Simulation summary

At the RPBE level, Mn on the Al sublattice at the Σ5 (310)[001] symmetric tilt GB of θ-phase CuAl2 (one impurity atom per 0.91 nm²) (remark: not checked against measurements) shows a segregation energy from a substitutional site in bulk CuAl2 (negative if bound) (most stable site) of -0.35 eV.